Calculated properties

When Mo_2 on clean GaN(10-10) (lowest flat-lying form) is calculated with r2SCAN+rVV10, the shortest Mo-Mo distance in the cluster is 2.16 angstrom, the minimum distance to surface N atoms is 1.96 angstrom, the Bader charge transfer from the cluster to the support (positive when the cluster loses electrons) is 0.96 e, the total Hirshfeld spin moment of the cluster is 0.0 μB and the adhesion energy of the cluster to the support, without cluster relaxation energy (positive = attractive) is 4.73 eV.
When Mo_3 cluster on the clean α-MoO3(010) surface (lowest heaped or upright form) is calculated with r2SCAN+rVV10 (remark: an atom lies within the surface), the shortest Mo-Mo distance in the cluster is 2.40 angstrom, the minimum distance to surface O atoms is 1.93 angstrom, the Bader charge transfer from the cluster to the support (positive when the cluster loses electrons) is 4.00 e, the total Hirshfeld spin moment of the cluster is 0.0 μB and the adhesion energy of the cluster to the support, without cluster relaxation energy (positive = attractive) is 11.61 eV.